First-principles data

r2SCAN predicts that V2Rh3Pd3 [Pmmm] has a bare plasma frequency ω$_{pl}$ of 4.30 eV, an rms Fermi velocity ⟨v_F²⟩^(1/2) of 3.22 ×10⁵ m/s, an interconnect figure of merit ρλ of 9.87 ×10⁻¹⁶ Ω m², a minimum unscreened plasma frequency of 4.06 eV, a maximum plasma frequency of 4.53 eV and a ρ$_{0λ}$ along the best axis of 8.49 ×10⁻¹⁶ Ω m².
r2SCAN predicts that PdRh3Te6 [R3] has a bare plasma frequency ω$_{pl}$ of 2.62 eV, an rms Fermi velocity ⟨v_F²⟩^(1/2) of 3.19 ×10⁵ m/s, an interconnect figure of merit ρλ of 24.2 ×10⁻¹⁶ Ω m², a minimum unscreened plasma frequency of 2.56 eV, a maximum plasma frequency of 2.75 eV and a ρ$_{0λ}$ along the best axis of 22.6 ×10⁻¹⁶ Ω m².
r2SCAN gives ZrTi4 [I4/m] a bare plasma frequency ω$_{pl}$ of 3.28 eV, an rms Fermi velocity ⟨v_F²⟩^(1/2) of 2.65 ×10⁵ m/s, an interconnect figure of merit ρλ of 13.3 ×10⁻¹⁶ Ω m², a minimum unscreened plasma frequency of 2.92 eV, a maximum plasma frequency of 3.44 eV and a ρ$_{0λ}$ along the best axis of 12.7 ×10⁻¹⁶ Ω m².
r2SCAN predicts that Ca1 Rh4 Sn3 Sr2 [P-4m2] has a bare plasma frequency ω$_{pl}$ of 2.93 eV, an rms Fermi velocity ⟨v_F²⟩^(1/2) of 4.02 ×10⁵ m/s, an interconnect figure of merit ρλ of 23.7 ×10⁻¹⁶ Ω m², a minimum unscreened plasma frequency of 2.75 eV, a maximum plasma frequency of 3.01 eV and a ρ$_{0λ}$ along the best axis of 21.8 ×10⁻¹⁶ Ω m².
r2SCAN+rVV10 gives Ba1 Pt1 Sr3 [I4mm] a bare plasma frequency ω$_{pl}$ of 1.45 eV, an rms Fermi velocity ⟨v_F²⟩^(1/2) of 2.34 ×10⁵ m/s, an interconnect figure of merit ρλ of 61.6 ×10⁻¹⁶ Ω m², a minimum unscreened plasma frequency of 1.37 eV, a maximum plasma frequency of 1.60 eV and a ρ$_{0λ}$ along the best axis of 49.4 ×10⁻¹⁶ Ω m².
r2SCAN gives Mg1 Ni1 Sn4 [I4/mcm] a bare plasma frequency ω$_{pl}$ of 5.19 eV, an rms Fermi velocity ⟨v_F²⟩^(1/2) of 8.07 ×10⁵ m/s, an interconnect figure of merit ρλ of 15.8 ×10⁻¹⁶ Ω m², a minimum unscreened plasma frequency of 4.65 eV, a maximum plasma frequency of 6.14 eV and a ρ$_{0λ}$ along the best axis of 11.5 ×10⁻¹⁶ Ω m².
r2SCAN gives As4 Cu3 Mg1 Sr2 [P-4m2] a bare plasma frequency ω$_{pl}$ of 4.35 eV, an rms Fermi velocity ⟨v_F²⟩^(1/2) of 9.76 ×10⁵ m/s, an interconnect figure of merit ρλ of 28.8 ×10⁻¹⁶ Ω m², a minimum unscreened plasma frequency of 0.59 eV, a maximum plasma frequency of 5.32 eV and a ρ$_{0λ}$ along the best axis of 19.5 ×10⁻¹⁶ Ω m².
r2SCAN gives HfFeCoB2 [I-4m2] a bare plasma frequency ω$_{pl}$ of 4.67 eV, an rms Fermi velocity ⟨v_F²⟩^(1/2) of 4.02 ×10⁵ m/s, an interconnect figure of merit ρλ of 10.6 ×10⁻¹⁶ Ω m², a minimum unscreened plasma frequency of 4.03 eV, a maximum plasma frequency of 5.75 eV and a ρ$_{0λ}$ along the best axis of 8.27 ×10⁻¹⁶ Ω m².
r2SCAN gives Ge2 Pt2 Sr1 [P4/nmm] a bare plasma frequency ω$_{pl}$ of 4.90 eV, an rms Fermi velocity ⟨v_F²⟩^(1/2) of 6.59 ×10⁵ m/s, an interconnect figure of merit ρλ of 13.8 ×10⁻¹⁶ Ω m², a minimum unscreened plasma frequency of 2.83 eV, a maximum plasma frequency of 5.66 eV and a ρ$_{0λ}$ along the best axis of 10.1 ×10⁻¹⁶ Ω m².
r2SCAN predicts that Au5 Eu1 Ga1 [I-4m2] has a bare plasma frequency ω$_{pl}$ of 3.98 eV, an rms Fermi velocity ⟨v_F²⟩^(1/2) of 5.56 ×10⁵ m/s, an interconnect figure of merit ρλ of 19.3 ×10⁻¹⁶ Ω m², a minimum unscreened plasma frequency of 3.92 eV, a maximum plasma frequency of 4.01 eV and a ρ$_{0λ}$ along the best axis of 18.7 ×10⁻¹⁶ Ω m².
r2SCAN predicts that As3 Hf1 Y2 [I4/mmm] has a bare plasma frequency ω$_{pl}$ of 4.28 eV, an rms Fermi velocity ⟨v_F²⟩^(1/2) of 7.92 ×10⁵ m/s, an interconnect figure of merit ρλ of 21.9 ×10⁻¹⁶ Ω m², a minimum unscreened plasma frequency of 4.20 eV, a maximum plasma frequency of 4.43 eV and a ρ$_{0λ}$ along the best axis of 21.5 ×10⁻¹⁶ Ω m².
r2SCAN predicts that BaLa2Mg2In2 [R-3m] has a bare plasma frequency ω$_{pl}$ of 1.11 eV, an rms Fermi velocity ⟨v_F²⟩^(1/2) of 2.02 ×10⁵ m/s, an interconnect figure of merit ρλ of 85.9 ×10⁻¹⁶ Ω m², a minimum unscreened plasma frequency of 0.73 eV, a maximum plasma frequency of 1.26 eV and a ρ$_{0λ}$ along the best axis of 69.0 ×10⁻¹⁶ Ω m².
r2SCAN predicts that Hf1 Ni4 P2 [P4$_2$/mnm] has a bare plasma frequency ω$_{pl}$ of 3.45 eV, an rms Fermi velocity ⟨v_F²⟩^(1/2) of 2.60 ×10⁵ m/s, an interconnect figure of merit ρλ of 12.0 ×10⁻¹⁶ Ω m², a minimum unscreened plasma frequency of 3.38 eV, a maximum plasma frequency of 3.56 eV and a ρ$_{0λ}$ along the best axis of 11.0 ×10⁻¹⁶ Ω m².
r2SCAN predicts that Mo5 Zr1 [C2/m] has a bare plasma frequency ω$_{pl}$ of 6.40 eV, an rms Fermi velocity ⟨v_F²⟩^(1/2) of 7.24 ×10⁵ m/s, an interconnect figure of merit ρλ of 9.36 ×10⁻¹⁶ Ω m², a minimum unscreened plasma frequency of 5.58 eV, a maximum plasma frequency of 6.87 eV and a ρ$_{0λ}$ along the best axis of 8.32 ×10⁻¹⁶ Ω m².
r2SCAN gives Ga1 La2 Y1 [Cmcm] a bare plasma frequency ω$_{pl}$ of 2.38 eV, an rms Fermi velocity ⟨v_F²⟩^(1/2) of 2.78 ×10⁵ m/s, an interconnect figure of merit ρλ of 26.2 ×10⁻¹⁶ Ω m², a minimum unscreened plasma frequency of 1.77 eV, a maximum plasma frequency of 2.75 eV and a ρ$_{0λ}$ along the best axis of 20.6 ×10⁻¹⁶ Ω m².
r2SCAN gives YCu2Sn2 [P21/m] a bare plasma frequency ω$_{pl}$ of 4.67 eV, an rms Fermi velocity ⟨v_F²⟩^(1/2) of 7.63 ×10⁵ m/s, an interconnect figure of merit ρλ of 17.8 ×10⁻¹⁶ Ω m², a minimum unscreened plasma frequency of 4.09 eV, a maximum plasma frequency of 5.12 eV and a ρ$_{0λ}$ along the best axis of 15.2 ×10⁻¹⁶ Ω m².
r2SCAN gives N5 O2 Zr5 [Cm] a bare plasma frequency ω$_{pl}$ of 2.63 eV, an rms Fermi velocity ⟨v_F²⟩^(1/2) of 6.04 ×10⁵ m/s, an interconnect figure of merit ρλ of 43.8 ×10⁻¹⁶ Ω m², a minimum unscreened plasma frequency of 1.24 eV, a maximum plasma frequency of 4.09 eV and a ρ$_{0λ}$ along the best axis of 18.6 ×10⁻¹⁶ Ω m².
r2SCAN predicts that Al2 Ga1 Sc1 [P4/mmm] has a bare plasma frequency ω$_{pl}$ of 6.01 eV, an rms Fermi velocity ⟨v_F²⟩^(1/2) of 8.81 ×10⁵ m/s, an interconnect figure of merit ρλ of 13.1 ×10⁻¹⁶ Ω m², a minimum unscreened plasma frequency of 5.92 eV, a maximum plasma frequency of 6.19 eV and a ρ$_{0λ}$ along the best axis of 12.0 ×10⁻¹⁶ Ω m².
r2SCAN gives Cu4 Ga1 Ge1 [Imma] a bare plasma frequency ω$_{pl}$ of 5.53 eV, an rms Fermi velocity ⟨v_F²⟩^(1/2) of 8.63 ×10⁵ m/s, an interconnect figure of merit ρλ of 14.8 ×10⁻¹⁶ Ω m², a minimum unscreened plasma frequency of 4.51 eV, a maximum plasma frequency of 6.88 eV and a ρ$_{0λ}$ along the best axis of 10.1 ×10⁻¹⁶ Ω m².
r2SCAN predicts that As2 Ga1 Pd7 Te2 [I4/mmm] has a bare plasma frequency ω$_{pl}$ of 4.76 eV, an rms Fermi velocity ⟨v_F²⟩^(1/2) of 7.42 ×10⁵ m/s, an interconnect figure of merit ρλ of 18.1 ×10⁻¹⁶ Ω m², a minimum unscreened plasma frequency of 1.82 eV, a maximum plasma frequency of 5.69 eV and a ρ$_{0λ}$ along the best axis of 13.4 ×10⁻¹⁶ Ω m².
r2SCAN+rVV10 gives Ga1 Sb1 Y2 [Cmcm] a bare plasma frequency ω$_{pl}$ of 2.41 eV, an rms Fermi velocity ⟨v_F²⟩^(1/2) of 4.51 ×10⁵ m/s, an interconnect figure of merit ρλ of 39.8 ×10⁻¹⁶ Ω m², a minimum unscreened plasma frequency of 1.32 eV, a maximum plasma frequency of 2.83 eV and a ρ$_{0λ}$ along the best axis of 28.9 ×10⁻¹⁶ Ω m².
r2SCAN gives Al6 Ti1 Zn1 [P4/mmm] a bare plasma frequency ω$_{pl}$ of 4.66 eV, an rms Fermi velocity ⟨v_F²⟩^(1/2) of 5.64 ×10⁵ m/s, an interconnect figure of merit ρλ of 14.0 ×10⁻¹⁶ Ω m², a minimum unscreened plasma frequency of 4.45 eV, a maximum plasma frequency of 5.07 eV and a ρ$_{0λ}$ along the best axis of 12.1 ×10⁻¹⁶ Ω m².
r2SCAN predicts that Ba4 Ge1 Pd3 [Pmm2] has a bare plasma frequency ω$_{pl}$ of 2.06 eV, an rms Fermi velocity ⟨v_F²⟩^(1/2) of 3.17 ×10⁵ m/s, an interconnect figure of merit ρλ of 43.8 ×10⁻¹⁶ Ω m², a minimum unscreened plasma frequency of 1.11 eV, a maximum plasma frequency of 2.84 eV and a ρ$_{0λ}$ along the best axis of 24.7 ×10⁻¹⁶ Ω m².
r2SCAN predicts that Co1 Ru4 Sc5 [P4/mmm] has a bare plasma frequency ω$_{pl}$ of 5.45 eV, an rms Fermi velocity ⟨v_F²⟩^(1/2) of 5.51 ×10⁵ m/s, an interconnect figure of merit ρλ of 10.2 ×10⁻¹⁶ Ω m², a minimum unscreened plasma frequency of 4.07 eV, a maximum plasma frequency of 6.03 eV and a ρ$_{0λ}$ along the best axis of 8.51 ×10⁻¹⁶ Ω m².
r2SCAN predicts that Cu4 Ge4 Mg3 [Immm] has a bare plasma frequency ω$_{pl}$ of 5.01 eV, an rms Fermi velocity ⟨v_F²⟩^(1/2) of 7.36 ×10⁵ m/s, an interconnect figure of merit ρλ of 15.1 ×10⁻¹⁶ Ω m², a minimum unscreened plasma frequency of 4.06 eV, a maximum plasma frequency of 6.18 eV and a ρ$_{0λ}$ along the best axis of 10.7 ×10⁻¹⁶ Ω m².
r2SCAN gives Co5Pt [Cm] a bare plasma frequency ω$_{pl}$ of 5.85 eV, an rms Fermi velocity ⟨v_F²⟩^(1/2) of 4.45 ×10⁵ m/s, an interconnect figure of merit ρλ of 8.65 ×10⁻¹⁶ Ω m², a minimum unscreened plasma frequency of 5.43 eV, a maximum plasma frequency of 6.26 eV and a ρ$_{0λ}$ along the best axis of 6.82 ×10⁻¹⁶ Ω m².
r2SCAN gives Nb2 Ta3 Ti2 [C2/m] a bare plasma frequency ω$_{pl}$ of 4.94 eV, an rms Fermi velocity ⟨v_F²⟩^(1/2) of 3.47 ×10⁵ m/s, an interconnect figure of merit ρλ of 7.57 ×10⁻¹⁶ Ω m², a minimum unscreened plasma frequency of 4.70 eV, a maximum plasma frequency of 5.31 eV and a ρ$_{0λ}$ along the best axis of 6.70 ×10⁻¹⁶ Ω m².
r2SCAN predicts that S3 Ti8 [C2/m] has a bare plasma frequency ω$_{pl}$ of 1.83 eV, an rms Fermi velocity ⟨v_F²⟩^(1/2) of 1.64 ×10⁵ m/s, an interconnect figure of merit ρλ of 25.7 ×10⁻¹⁶ Ω m², a minimum unscreened plasma frequency of 1.00 eV, a maximum plasma frequency of 2.78 eV and a ρ$_{0λ}$ along the best axis of 11.7 ×10⁻¹⁶ Ω m².
r2SCAN gives Ti5GeSb3 [P63/mcm] a bare plasma frequency ω$_{pl}$ of 2.33 eV, an rms Fermi velocity ⟨v_F²⟩^(1/2) of 2.48 ×10⁵ m/s, an interconnect figure of merit ρλ of 24.8 ×10⁻¹⁶ Ω m², a minimum unscreened plasma frequency of 2.13 eV, a maximum plasma frequency of 2.70 eV and a ρ$_{0λ}$ along the best axis of 18.9 ×10⁻¹⁶ Ω m².
r2SCAN predicts that Sc6VO12 [R-3] has a bare plasma frequency ω$_{pl}$ of 0.98 eV, an rms Fermi velocity ⟨v_F²⟩^(1/2) of 0.98 ×10⁵ m/s, an interconnect figure of merit ρλ of 55.2 ×10⁻¹⁶ Ω m², a minimum unscreened plasma frequency of 0.97 eV, a maximum plasma frequency of 1.00 eV and a ρ$_{0λ}$ along the best axis of 54.6 ×10⁻¹⁶ Ω m².
r2SCAN predicts that Y3Pd3Al2 [P63/mcm] has a bare plasma frequency ω$_{pl}$ of 3.19 eV, an rms Fermi velocity ⟨v_F²⟩^(1/2) of 3.62 ×10⁵ m/s, an interconnect figure of merit ρλ of 19.9 ×10⁻¹⁶ Ω m², a minimum unscreened plasma frequency of 2.44 eV, a maximum plasma frequency of 4.31 eV and a ρ$_{0λ}$ along the best axis of 12.1 ×10⁻¹⁶ Ω m².
r2SCAN predicts that Ca6 In1 Pd5 [Immm] has a bare plasma frequency ω$_{pl}$ of 4.15 eV, an rms Fermi velocity ⟨v_F²⟩^(1/2) of 5.40 ×10⁵ m/s, an interconnect figure of merit ρλ of 17.1 ×10⁻¹⁶ Ω m², a minimum unscreened plasma frequency of 4.02 eV, a maximum plasma frequency of 4.33 eV and a ρ$_{0λ}$ along the best axis of 16.2 ×10⁻¹⁶ Ω m².